First-principles data

With LDA, we obtain for the (11-20) surface of InVC2 (space group R3m) (8.5 Å film) a CBM depth below vacuum of 4.28 eV.
Calculations on the (11-20) surface of ScInO3 (space group R3c) (10.8 Å film) with PBEsol yield a γ_surf of 1.42 J/m².
With MACE-MPA-0 (machine-learned potential), we obtain for a Ga-for-vanadium substitution in hexagonal S4 V1 W1 (space group P6̄m2, No. 187) (1/4 substitution) (remark: doubtful: it includes the strain energy of another functional's geometry) a substitutional energy of 2.83 eV.
Calculations on Mg3Cd5Zn2S6Se4 (space group P1) with PBE (remark: doubtful: it includes the strain energy of another functional's geometry) yield a mixing enthalpy with respect to Imm2 Cd₄ZnS₃Se₂ and Imm2 Mg₄ZnS₃Se₂ of 0.429 meV per atom.